DFT results

formula  space group  theory  formation energy [eV/atom]
Se2Y  P4_2/mnm, #136  MACE-MPA-0 (machine-learned potential)  -1.25